Relaxed structures from a DFT study of Sn on Zn's site near the interface of amorphous Al2O3 on amorphous InGaZn4O7

They can include metastable forms and reference structures, such as a clean host or a free molecule. Learned potentials proposed many of the starting structures, and made any amorphous part.

A periodic cell (Al52Ga11In11O155SnZn43, charge +2), relaxed in r2SCAN:
273
Lattice="11 0 0 0 11 0 0 0 25.5228" pbc="T T T"
O 2.173 0.297 0.045
Zn 3.574 4.393 0.026
Zn 0.541 1.313 0.147
Al 3.613 1.33 0.053
O 5.539 3.919 0.166
O 8.535 7.691 0.158
Al 10.664 4.563 0.366
Zn 2.257 6.927 0.35
Zn 10.505 7.884 0.377
Zn 5.091 8.614 0.359
Ga 6.661 0.478 0.468
In 7.495 5.762 0.6
O 7.006 9.706 0.562
O 3.218 8.813 0.789
Zn 8.609 2.314 1.392
O 2.984 5.575 1.449
O 6.007 7.157 1.437
O 3.953 1.845 1.723
O 10.417 1.56 1.819
O 6.861 1.36 2.078
O 7.748 3.998 2.065
O 0.895 7.584 2.105
In 7.758 8.407 2.069
In 5.694 3.183 2.248
O 10.82 4.453 2.179
Zn 4.444 6.499 2.379
Zn 1.342 5.686 2.572
Zn 2.384 8.866 2.598
O 8.758 6.637 2.669
Zn 10.722 10.88 2.704
O 9.559 9.359 2.887
Ga 3.027 0.929 3.037
O 1.661 10.637 3.06
Zn 0.307 2.747 3.172
O 4.832 4.838 3.318
Zn 10.457 7.634 3.478
In 8.931 4.799 3.645
O 6.96 9.566 3.582
Zn 6.224 0.58 3.737
O 3.81 7.89 3.655
O 2.128 2.38 3.842
O 4.348 10.914 3.843
O 5.496 2.473 4.36
Zn 5.35 8.868 4.389
O 1.92 5.447 4.462
Ga 8.684 9.981 4.493
In 3.39 3.826 4.651
O 10.273 0.154 4.763
O 10.163 3.311 4.774
Zn 5.741 5.673 4.796
O 0.862 8.341 4.873
O 9.909 6.269 5.123
Zn 2.558 7.303 5.06
Zn 1.012 10.292 5.088
O 7.682 0.44 5.177
O 7.55 4.929 5.305
O 6.323 7.319 5.519
Zn 4.149 0.3 5.715
In 0.363 4.81 5.779
O 8.851 8.669 5.782
Zn 9.522 1.618 5.887
Ga 8.11 6.855 5.899
O 4.615 4.629 6.101
In 6.371 3.21 6.159
O 5.404 9.794 6.201
O 2.335 0.119 6.256
In 10.686 7.925 6.602
O 1.826 3.561 6.669
O 3.25 7.815 6.812
Sn 6.815 0.075 6.965
O 5.225 1.397 6.969
Zn 1.54 1.644 7.032
Zn 5.245 8.085 7.136
O 7.872 1.882 7.233
O 0.596 6.156 7.446
O 10.679 1.541 7.59
O 0.634 9.426 7.61
Zn 2.596 9.56 7.607
O 8.739 6.94 7.729
Zn 4.748 5.15 7.972
O 6.357 4.092 8.116
Zn 2.362 6.788 8.202
Ga 2.048 3.852 8.52
O 5.636 6.818 8.501
O 7.01 9.9 8.538
Zn 4.219 1.172 8.648
Zn 0.032 10.888 8.681
Zn 9.964 2.84 8.807
Zn 7.384 5.694 8.82
O 2.56 2.113 8.877
O 3.893 10.265 8.897
Zn 7.103 2.558 8.976
Zn 10.291 5.72 8.966
O 3.176 5.157 9.096
In 8.515 8.525 9.231
O 8.841 4.427 9.285
O 0.488 4.029 9.472
O 2.337 7.791 9.795
O 9.566 10.207 9.796
O 5.725 1.458 9.909
O 8.664 2.078 10.156
O 10.399 7.206 10.207
Zn 5.719 10.302 10.186
O 1.21 0.022 10.259
O 7.556 7.103 10.395
Zn 5.552 7.303 10.379
In 2.877 9.624 10.714
Ga 8.582 0.406 10.919
In 2.174 1.738 11.018
Ga 1.058 7.321 11.011
Ga 8.462 3.717 11.184
Zn 3.476 5.158 11.238
O 4.796 8.857 11.238
O 6.625 3.935 11.285
Ga 5.414 2.507 11.4
O 3.716 3.231 11.446
O 7.184 10.418 11.43
Zn 0.464 4.437 11.457
Zn 10.85 10.083 11.483
O 3.579 0.35 11.763
O 9.64 4.998 11.826
Zn 8.961 6.976 11.782
O 4.969 6.172 11.921
O 1.718 5.842 12.005
O 1.22 8.844 12.028
O 0.724 2.681 12.171
O 9.793 0.46 12.282
O 9.422 8.676 12.638
Zn 6.465 5.317 12.777
O 8.455 2.692 12.897
Zn 4.764 7.862 12.997
O 5.666 1.655 13.108
Zn 7.776 9.595 13.081
Ga 10.191 2.043 13.203
Al 4.169 0.543 13.397
O 8.006 6.256 13.592
Zn 0.023 8.598 13.701
Zn 9.677 5.321 13.818
O 3.028 7.557 13.864
Al 2.019 6.104 14.041
Ga 7.116 2.443 14.135
Zn 4.32 3.287 14.09
O 6.361 8.344 14.102
O 3.212 1.681 14.221
Zn 1.595 2.699 14.172
O 2.722 4.448 14.199
O 0.225 6.684 14.209
O 6.186 4.096 14.324
O 4.246 9.999 14.315
O 10.509 3.741 14.388
O 0.231 1.278 14.454
O 7.207 10.672 14.612
O 1.251 9.643 14.816
Al 2.872 8.941 14.94
Al 7.578 7.327 14.979
Al 5.795 9.783 15.268
Al 0.374 0.001 15.568
O 7.814 1.909 15.764
O 9.076 7.82 15.821
O 9.716 10.422 15.945
Al 8.138 0.199 15.985
O 4.338 5.7 15.996
O 1.813 6.02 15.967
Al 0.175 6.728 16.05
O 4.589 3.249 16.144
Al 10.754 3.772 16.116
Al 2.952 4.453 16.144
Al 5.896 4.794 16.065
O 1.494 3.259 16.248
O 6.812 6.388 16.222
O 5.323 0.166 16.552
O 10.104 5.419 16.574
O 3.196 8.429 16.583
O 6.403 8.913 16.697
O 7.396 4.164 16.976
Al 9.734 8.97 16.97
O 0.91 0.524 17.077
Al 4.836 1.791 17.112
O 0.342 8.208 17.059
O 9.85 2.86 17.249
Al 3.52 6.501 17.41
Al 1.611 1.998 17.533
Al 7.956 2.54 17.541
Al 8.553 5.37 17.544
O 7.737 0.041 17.727
Al 6.425 7.468 17.799
Al 1.933 8.664 17.829
O 3.281 1.544 17.935
O 3.06 4.736 17.923
Al 6.083 10.258 17.981
O 6.162 2.346 18.204
O 5.033 6.547 18.426
O 7.788 6.608 18.564
O 2.425 7.204 18.624
O 9.468 9.431 18.666
O 2.23 10.039 18.848
O 1.089 2.944 18.923
O 8.778 1.911 19.113
Al 10.196 3.073 19.112
O 9.174 4.577 19.093
O 5.962 8.825 19.07
Al 8.94 0.147 19.248
O 5.088 0.146 19.321
Al 3.327 0.358 19.255
Al 2.503 4.186 19.478
Al 5.739 3.095 19.728
O 3.934 3.101 20.099
O 6.454 4.69 20.06
O 1.13 5.291 20.073
Al 5.186 5.926 20.074
O 0.724 8.408 20.141
Al 9.997 8.502 20.061
Al 8.183 5.62 20.153
O 10.674 0.248 20.264
Al 2.012 6.961 20.332
Al 1.184 10.141 20.419
O 9.338 6.988 20.47
O 3.563 5.575 20.634
Al 5.02 8.646 20.564
O 7.75 10.794 20.56
O 2.439 0.435 20.797
Al 6.1 0.34 20.855
O 10.53 3.024 20.955
O 3.293 8.338 20.985
O 5.895 2.061 21.157
O 5.84 7.16 21.179
Al 0.568 4.357 21.428
Al 10.742 1.42 21.675
O 9.529 9.179 21.654
O 5.283 9.987 21.659
Al 4.235 2.618 21.841
O 8.377 5.535 22.028
O 2.182 3.749 22.059
O 1.819 6.632 22.147
Al 9.029 7.284 22.192
Al 8.397 10.466 22.23
O 0.954 10.056 22.363
O 9.232 1.108 22.525
Al 3.276 5.331 22.503
Al 2.344 0.309 22.585
O 3.95 1.142 22.789
O 4.695 4.07 22.811
Al 2.958 8.064 22.753
O 6.832 0.306 23.013
O 1.056 1.6 22.97
O 10.79 4.8 22.98
O 7.623 7.93 22.987
Al 5.959 7.216 23.057
O 4.197 6.823 23.163
Al 8.961 4.56 23.335
O 10.424 7.482 23.305
O 7.548 3.367 23.388
Al 10.611 9.305 23.365
Al 5.059 10.563 23.384
Al 7.897 1.649 23.537
O 3.248 9.84 23.508
Al 0.809 6.339 23.664
Al 1.641 3.258 23.786
O 8.959 9.927 23.905
Al 6.033 4.202 23.963
O 2.278 5.087 24.103
O 5.748 8.852 24.086
O 6.518 5.868 24.173
O 1.925 7.855 24.241
Al 7.689 8.864 24.535
O 3.016 2.726 24.784
Al 2.118 9.556 25.023
O 5.042 0.399 25.094
O 0.394 3.157 25.128
O 9.059 4.703 25.132
O 0.289 9.539 25.096
O 8.034 1.469 25.265
O 0.334 6.125 25.45

A periodic cell (Al52Ga11In11O155SnZn43, charge +2), relaxed in HSE06:
273
Lattice="11 0 0 0 11 0 0 0 25.5228" pbc="T T T"
O 2.169 0.297 0.017
Al 3.611 1.327 0.032
Zn 3.573 4.396 0.01
Zn 0.546 1.33 0.13
O 5.542 3.922 0.157
O 8.521 7.691 0.15
Al 10.667 4.572 0.347
Zn 10.489 7.884 0.323
Zn 5.093 8.615 0.346
Ga 6.659 0.477 0.45
Zn 2.227 6.955 0.364
O 7.002 9.705 0.549
In 7.492 5.766 0.581
O 3.215 8.823 0.77
Zn 8.608 2.313 1.376
O 2.989 5.589 1.427
O 6.016 7.155 1.423
O 3.958 1.838 1.702
O 10.424 1.566 1.808
O 6.857 1.365 2.055
O 7.755 4.012 2.053
O 0.911 7.581 2.101
In 7.759 8.409 2.055
In 5.707 3.186 2.233
O 10.83 4.463 2.155
Zn 4.446 6.502 2.366
Zn 1.355 5.682 2.562
Zn 2.39 8.88 2.583
O 8.759 6.652 2.677
Zn 10.721 10.891 2.707
O 9.551 9.371 2.871
Ga 3.035 0.943 3.027
O 1.669 10.653 3.059
Zn 0.306 2.765 3.16
O 4.837 4.837 3.301
Zn 10.456 7.65 3.46
In 8.93 4.811 3.636
O 3.814 7.896 3.648
O 6.963 9.56 3.562
Zn 6.23 0.594 3.73
O 2.149 2.406 3.819
O 4.351 10.947 3.849
O 5.544 2.495 4.341
Zn 5.366 8.864 4.391
O 1.922 5.444 4.46
Ga 8.677 9.97 4.483
In 3.399 3.847 4.618
O 10.258 0.152 4.756
O 10.164 3.326 4.758
Zn 5.752 5.654 4.795
O 0.856 8.342 4.869
O 9.913 6.251 5.123
Zn 2.556 7.315 5.05
Zn 0.999 10.295 5.086
O 7.671 0.405 5.189
O 7.557 4.932 5.294
O 6.321 7.31 5.516
Zn 4.122 0.275 5.721
O 8.866 8.643 5.746
In 0.366 4.812 5.77
Zn 9.516 1.61 5.893
Ga 8.112 6.849 5.887
O 4.608 4.609 6.085
In 6.365 3.206 6.153
O 5.394 9.786 6.203
O 2.31 0.122 6.265
In 10.684 7.912 6.586
O 1.788 3.566 6.691
O 3.232 7.807 6.817
Sn 6.783 0.082 6.956
O 5.205 1.392 6.96
Zn 1.524 1.652 7.051
Zn 5.226 8.062 7.125
O 7.841 1.877 7.214
O 0.573 6.154 7.441
O 10.659 1.533 7.603
O 0.611 9.408 7.602
Zn 2.575 9.554 7.614
O 8.722 6.96 7.723
Zn 4.744 5.141 7.965
O 6.356 4.089 8.096
Zn 2.337 6.787 8.212
Ga 2.028 3.854 8.532
O 5.631 6.809 8.505
O 7.005 9.929 8.526
Zn 4.205 1.175 8.65
Zn 0.017 10.864 8.685
Zn 9.969 2.84 8.834
Zn 7.382 5.697 8.81
O 2.544 2.12 8.892
O 3.869 10.274 8.903
Zn 7.095 2.558 8.97
Zn 10.283 5.724 8.982
O 3.167 5.154 9.082
In 8.477 8.538 9.204
O 8.828 4.428 9.297
O 0.478 4.034 9.49
O 2.327 7.8 9.8
O 9.545 10.187 9.793
O 5.71 1.468 9.913
O 8.648 2.079 10.161
O 10.415 7.186 10.238
Zn 5.711 10.32 10.205
O 1.206 0.016 10.261
O 7.559 7.129 10.387
Zn 5.552 7.3 10.386
In 2.869 9.627 10.714
Ga 8.585 0.405 10.915
In 2.165 1.726 11.026
Ga 1.071 7.317 11.029
Ga 8.451 3.711 11.196
O 4.785 8.861 11.232
O 6.62 3.922 11.31
Zn 3.478 5.147 11.263
Ga 5.403 2.501 11.413
O 3.707 3.22 11.443
O 7.184 10.436 11.438
Zn 0.453 4.437 11.481
Zn 10.837 10.059 11.475
O 3.563 0.345 11.776
O 9.625 4.987 11.844
Zn 8.965 6.988 11.776
O 4.971 6.175 11.93
O 1.722 5.836 12.019
O 1.225 8.844 12.035
O 0.728 2.673 12.178
O 9.806 0.467 12.259
O 9.429 8.682 12.652
Zn 6.461 5.311 12.798
O 8.456 2.68 12.914
Zn 4.754 7.873 12.999
O 5.654 1.655 13.121
Zn 7.777 9.601 13.086
Ga 10.193 2.033 13.202
Al 4.157 0.544 13.407
O 8 6.264 13.605
Zn 0.035 8.594 13.713
Zn 9.672 5.326 13.833
O 3.025 7.562 13.885
Ga 7.114 2.436 14.147
Zn 4.314 3.275 14.127
Al 2.026 6.106 14.071
O 6.358 8.353 14.107
O 3.201 1.68 14.225
Zn 1.584 2.699 14.189
O 2.723 4.451 14.221
O 0.234 6.684 14.232
O 6.182 4.084 14.341
O 4.241 10.005 14.331
O 10.516 3.746 14.398
O 0.213 1.278 14.469
O 7.21 10.672 14.627
O 1.249 9.653 14.838
Al 7.566 7.332 14.99
Al 2.867 8.946 14.959
Al 5.796 9.786 15.274
Al 0.369 0.008 15.586
O 7.807 1.903 15.78
O 9.058 7.826 15.836
Al 8.13 0.195 16.004
O 4.333 5.692 16.01
O 1.818 6.021 15.989
O 9.712 10.425 15.963
Al 10.757 3.778 16.122
Al 5.892 4.792 16.076
Al 0.182 6.725 16.067
O 4.589 3.244 16.168
Al 2.952 4.451 16.161
O 6.795 6.389 16.224
O 1.494 3.265 16.262
O 5.328 0.168 16.563
O 10.103 5.425 16.582
O 3.185 8.426 16.596
O 6.39 8.91 16.701
O 7.396 4.168 16.979
Al 9.727 8.968 16.976
O 0.906 0.542 17.087
Al 4.842 1.787 17.134
O 0.333 8.204 17.068
O 9.845 2.883 17.256
Al 3.511 6.498 17.416
Al 1.614 2.007 17.546
Al 7.959 2.549 17.545
Al 8.558 5.362 17.555
O 7.734 0.025 17.739
Al 6.419 7.463 17.799
Al 1.923 8.657 17.84
O 3.281 1.539 17.945
O 3.06 4.736 17.935
Al 6.082 10.25 17.984
O 6.168 2.351 18.217
O 5.025 6.552 18.43
O 7.781 6.599 18.561
O 2.417 7.198 18.628
O 9.472 9.431 18.671
O 2.222 10.036 18.849
O 1.088 2.951 18.931
O 8.786 1.903 19.1
Al 10.195 3.073 19.114
O 9.168 4.576 19.104
O 5.962 8.821 19.07
Al 8.939 0.142 19.248
O 5.085 0.14 19.319
Al 3.324 0.347 19.254
Al 2.505 4.19 19.489
Al 5.737 3.099 19.736
O 3.937 3.107 20.102
O 6.448 4.694 20.064
O 1.132 5.291 20.079
Al 5.183 5.929 20.073
O 0.724 8.409 20.142
Al 9.998 8.506 20.064
Al 8.176 5.626 20.152
O 10.669 0.245 20.263
Al 2.016 6.958 20.334
Al 1.179 10.143 20.417
O 9.322 7.001 20.466
O 3.563 5.574 20.634
Al 5.023 8.644 20.561
O 7.751 10.797 20.561
O 2.436 0.431 20.79
Al 6.099 0.34 20.851
O 10.529 3.018 20.953
O 3.299 8.331 20.981
O 5.888 2.059 21.155
O 5.84 7.16 21.177
Al 0.57 4.348 21.424
Al 10.744 1.414 21.671
O 9.53 9.181 21.656
O 5.283 9.988 21.651
Al 4.23 2.618 21.839
O 2.185 3.745 22.048
O 8.383 5.538 22.022
O 1.825 6.632 22.141
Al 9.028 7.284 22.189
Al 8.398 10.47 22.227
O 0.948 10.07 22.355
O 9.235 1.106 22.524
Al 3.275 5.329 22.496
Al 2.341 0.312 22.577
Al 2.967 8.057 22.745
O 3.944 1.142 22.783
O 4.693 4.064 22.812
O 6.833 0.307 23.001
O 1.056 1.605 22.959
O 10.791 4.8 22.969
Al 5.96 7.213 23.049
O 7.623 7.924 22.983
O 4.202 6.816 23.155
Al 8.964 4.565 23.328
O 10.427 7.482 23.294
Al 10.609 9.306 23.347
O 7.555 3.369 23.383
Al 5.055 10.562 23.371
Al 7.896 1.65 23.524
O 3.246 9.838 23.49
Al 0.818 6.337 23.651
Al 1.642 3.264 23.774
O 8.956 9.922 23.898
Al 6.036 4.2 23.956
O 2.275 5.083 24.086
O 5.748 8.851 24.071
O 6.52 5.864 24.164
O 1.931 7.854 24.225
Al 7.681 8.864 24.524
O 3.005 2.727 24.782
Al 2.117 9.557 24.997
O 5.042 0.398 25.077
O 0.39 3.168 25.108
O 9.061 4.716 25.122
O 0.291 9.533 25.072
O 8.026 1.469 25.249
O 0.334 6.132 25.432

A periodic cell (Al52Ga11In11O155SnZn43, charge +2), relaxed in HSE06:
273
Lattice="11 0 0 0 11 0 0 0 25.5228" pbc="T T T"
Al 3.579 1.326 0.039
Zn 10.334 7.85 0.024
Zn 0.525 1.368 0.14
O 5.566 3.983 0.147
O 8.414 7.657 0.126
Ga 6.636 0.483 0.438
Al 10.645 4.588 0.357
Zn 5.094 8.62 0.37
In 7.372 5.707 0.533
Zn 2.139 7.037 0.481
O 6.984 9.71 0.569
O 3.227 8.878 0.776
Zn 8.567 2.325 1.39
O 2.991 5.594 1.405
O 6.012 7.139 1.45
O 3.924 1.831 1.706
O 10.397 1.601 1.801
O 6.803 1.393 2.033
O 7.719 4.044 2.066
In 7.788 8.386 2.07
In 5.64 3.19 2.247
O 10.827 4.469 2.161
O 1.098 7.558 2.22
Zn 4.423 6.495 2.387
Zn 1.398 5.633 2.604
Zn 2.505 8.94 2.629
O 8.905 6.707 2.71
Zn 10.756 10.934 2.701
O 9.549 9.441 2.928
Ga 3.03 0.956 3.077
O 1.67 10.657 3.071
Zn 0.287 2.765 3.193
O 4.798 4.837 3.315
Zn 10.534 7.74 3.37
In 8.962 4.84 3.597
O 6.994 9.498 3.592
Zn 6.141 0.559 3.663
O 3.841 7.87 3.706
O 2.115 2.41 3.829
O 4.317 10.88 3.836
O 5.339 2.475 4.327
Zn 5.439 8.747 4.412
O 1.912 5.455 4.51
Ga 8.682 10.148 4.477
O 10.31 0.31 4.713
In 3.378 3.804 4.686
O 10.197 3.437 4.778
Zn 5.739 5.537 4.826
O 0.722 8.363 4.932
O 7.58 0.605 4.991
Zn 2.478 7.357 5.063
Zn 0.973 10.323 5.133
O 7.554 4.71 5.289
O 9.76 6.345 5.283
O 6.416 7.158 5.569
Zn 4.238 0.157 5.751
In 0.362 4.888 5.83
Zn 9.592 1.681 5.934
In 6.356 2.984 6.136
O 4.641 4.511 6.132
Ga 8.037 6.431 6.059
O 2.382 0.114 6.238
O 8.689 9.419 6.205
O 5.502 9.659 6.176
In 10.471 8.026 6.636
O 1.809 3.587 6.693
O 3.25 7.794 6.812
Sn 7.08 10.809 6.837
O 5.391 1.21 6.955
Zn 1.616 1.644 7.05
O 7.981 1.697 7.216
Zn 5.248 7.99 7.153
O 0.544 6.226 7.456
O 10.76 1.567 7.621
O 0.612 9.438 7.566
Zn 2.57 9.537 7.597
O 8.719 7.006 7.729
Zn 4.807 5.027 7.995
O 6.432 3.966 8.076
Zn 2.333 6.782 8.202
Ga 2.084 3.837 8.535
O 5.674 6.719 8.524
Zn 4.302 1.107 8.586
O 6.936 9.868 8.587
Zn 0.017 10.872 8.673
O 2.653 2.112 8.866
Zn 7.146 2.381 8.903
Zn 10.028 2.839 8.855
O 3.851 10.243 8.886
Zn 7.366 5.6 8.951
Zn 10.334 5.734 9.009
O 3.206 5.155 9.078
O 8.894 4.434 9.293
In 8.41 8.551 9.261
O 0.543 4.024 9.509
O 2.345 7.779 9.807
O 9.556 10.178 9.795
O 5.737 1.438 9.932
O 1.217 0.026 10.248
O 8.687 2.069 10.163
Zn 5.733 10.316 10.212
O 10.434 7.181 10.273
O 7.563 7.081 10.425
Zn 5.542 7.287 10.387
In 2.882 9.626 10.697
Ga 8.612 0.396 10.931
In 2.202 1.727 10.996
Ga 1.095 7.313 11.046
Ga 8.474 3.69 11.194
O 4.798 8.854 11.227
O 6.647 3.941 11.292
Zn 3.488 5.149 11.251
Ga 5.432 2.513 11.394
O 3.732 3.224 11.447
O 7.219 10.41 11.448
Zn 0.481 4.424 11.5
Zn 10.866 10.062 11.462
O 3.573 0.338 11.773
O 9.647 4.963 11.849
Zn 8.997 6.975 11.792
O 4.976 6.171 11.94
O 1.742 5.833 12.036
O 1.248 8.85 12.037
O 0.763 2.656 12.183
O 9.834 0.456 12.272
O 9.446 8.673 12.666
Zn 6.479 5.314 12.793
O 8.467 2.659 12.906
Zn 4.763 7.875 12.998
O 5.669 1.661 13.107
Zn 7.8 9.593 13.1
Ga 10.214 2.029 13.204
Al 4.174 0.546 13.397
O 8.015 6.257 13.61
Zn 0.055 8.598 13.712
Zn 9.686 5.322 13.836
O 3.035 7.563 13.888
Ga 7.123 2.433 14.141
Zn 4.324 3.28 14.11
Al 2.039 6.105 14.07
O 6.368 8.348 14.11
O 3.227 1.676 14.234
Zn 1.605 2.683 14.187
O 2.726 4.446 14.227
O 0.245 6.682 14.235
O 6.192 4.084 14.336
O 4.254 10.003 14.323
O 10.517 3.737 14.396
O 0.224 1.281 14.485
O 7.216 10.673 14.627
O 1.259 9.656 14.847
Al 7.576 7.327 14.99
Al 2.877 8.95 14.955
Al 5.804 9.783 15.268
Al 0.373 0.008 15.596
O 7.809 1.905 15.779
O 9.062 7.82 15.843
Al 8.134 0.197 16.004
O 4.339 5.692 16.005
O 1.831 6.029 15.996
O 9.714 10.424 15.966
Al 10.756 3.771 16.119
Al 5.894 4.79 16.071
Al 0.189 6.723 16.068
O 4.592 3.248 16.162
Al 2.961 4.445 16.159
O 6.804 6.385 16.227
O 1.494 3.265 16.263
O 5.326 0.168 16.558
O 10.106 5.421 16.578
O 3.193 8.431 16.594
O 6.396 8.912 16.698
O 7.394 4.168 16.981
Al 9.728 8.967 16.977
O 0.896 0.544 17.102
Al 4.838 1.788 17.123
O 0.335 8.206 17.069
O 9.844 2.88 17.258
Al 3.502 6.501 17.402
Al 1.607 2.012 17.549
Al 7.954 2.548 17.542
Al 8.553 5.37 17.546
O 7.731 0.031 17.739
Al 6.415 7.465 17.795
Al 1.927 8.66 17.831
O 3.277 1.543 17.936
O 3.059 4.738 17.933
Al 6.079 10.252 17.976
O 6.162 2.349 18.212
O 5.018 6.556 18.419
O 7.778 6.605 18.562
O 2.415 7.203 18.624
O 9.465 9.434 18.671
O 2.222 10.038 18.843
O 1.081 2.958 18.935
O 8.775 1.91 19.104
Al 10.186 3.079 19.112
O 9.165 4.585 19.1
O 5.953 8.826 19.064
Al 8.931 0.148 19.246
Al 3.319 0.354 19.244
O 5.077 0.14 19.313
Al 2.495 4.199 19.485
Al 5.73 3.102 19.728
O 3.929 3.111 20.09
O 6.439 4.697 20.06
O 1.12 5.303 20.077
Al 8.17 5.633 20.147
Al 5.171 5.93 20.058
O 0.717 8.419 20.14
Al 9.993 8.513 20.062
O 10.66 0.253 20.254
Al 2.007 6.97 20.329
Al 1.174 10.154 20.401
O 9.315 7.011 20.473
O 3.551 5.58 20.625
Al 5.007 8.651 20.55
O 7.741 10.795 20.561
Al 6.087 0.34 20.839
O 2.428 0.445 20.779
O 10.511 3.025 20.955
O 3.287 8.339 20.981
O 5.877 2.057 21.148
O 5.826 7.165 21.157
Al 0.555 4.357 21.419
O 5.276 9.99 21.65
Al 10.732 1.419 21.665
O 9.532 9.19 21.661
Al 4.212 2.614 21.82
O 2.172 3.748 22.031
O 8.375 5.546 22.022
O 1.809 6.651 22.138
Al 9.012 7.289 22.192
Al 8.371 10.461 22.23
O 0.938 10.087 22.335
O 9.23 1.09 22.527
Al 3.263 5.331 22.479
Al 2.327 0.321 22.569
O 3.931 1.143 22.772
O 4.674 4.058 22.792
Al 2.957 8.059 22.752
O 6.821 0.306 23.011
O 1.046 1.615 22.951
O 10.781 4.82 22.964
Al 5.941 7.22 23.019
O 7.598 7.953 22.953
O 4.191 6.813 23.136
Al 8.96 4.569 23.325
O 10.411 7.494 23.324
Al 10.595 9.343 23.308
O 7.552 3.366 23.37
Al 5.031 10.573 23.366
Al 7.893 1.647 23.526
O 3.226 9.842 23.483
Al 0.844 6.333 23.663
Al 1.639 3.269 23.767
Al 6.024 4.196 23.913
O 8.93 9.91 23.905
O 2.259 5.08 24.065
O 6.504 5.861 24.099
O 5.726 8.85 24.077
O 1.943 7.84 24.252
Al 7.619 8.876 24.514
O 3.009 2.741 24.78
O 0.27 9.521 25.038
Al 2.101 9.561 24.997
O 5.016 0.407 25.07
O 0.381 3.196 25.099
O 9.038 4.732 25.121
O 8.013 1.474 25.251
O 0.314 6.153 25.446
O 2.127 0.312 25.513
Zn 3.56 4.433 25.506
